At the PET-MAD-S 1.6 (machine-learned potential) level, Au3Mg4As in R-3m, #166 shows a shear modulus (VRH average) of 21.74 GPa, an E_VRH of 59.20 GPa, a single-crystal elastic constant C11 of 118.0 GPa, a single-crystal elastic constant C12 of 66.69 GPa, a single-crystal elastic constant C13 of 54.54 GPa and a single-crystal elastic constant C33 of 76.44 GPa.

According to mBEEF, ordered Ni5AlSe1.5S0.5 in Amm2, #38 has a theoretical band gap of 0.00 eV.